{"formula": "dissociation of gaseous Sc(SiH3)Cl2 into ScCl2 and SiH3", "xc": "PBE0-D3(BJ)//ωB97X-D3(BJ)", "remark": "not checked against measurements", "bond dissociation energy at 0 K [eV]": 2.43}
{"formula": "gas-phase dissociation Ni(CO)3(py) → Ni(CO)3 + pyridine", "case": "py: pyridine", "xc": "r2SCAN-D4//ωB97X-D3(BJ)", "remark": "not checked against measurements", "bond dissociation energy at 0 K [eV]": 0.96}
{"formula": "gas-phase dissociation MoO2Cl(NMe2) → MoO2(NMe2) + Cl", "xc": "B2GP-PLYP-D3(BJ)//ωB97X-D3(BJ)", "remark": "not checked against measurements", "bond dissociation energy at 0 K [eV]": 4.50}
{"formula": "the gas-phase dissociation C2F5CN → CF3CFCN + F", "case": "parent molecule: pentafluoropropionitrile", "xc": "CCSD(T)//ωB97X-D3(BJ)", "remark": "not checked against measurements", "bond dissociation energy at 0 K [eV]": 4.59}